| Crystal | Space group | Case | Functional | Remark | Result |
|---|---|---|---|---|---|
| PtNi4Cu4 | I4/mmm | (100) surface, 7.6 Å film | hybrid DFT (HSE06) | - | density of electronic states g(E) within roughly 0.2 eV on either side of the Fermi level 0.268 states/eV per atom; spin polarisation in the vicinity of the Fermi level -4.44 %; highest spin moment of any atom 1.039 μB |
| BaScAgS2Se | Cmcm | Co_Ag center, 1 in 6 | B3LYP | doubtful | calculated width of the largest electronic gap close to EF 1.775 eV |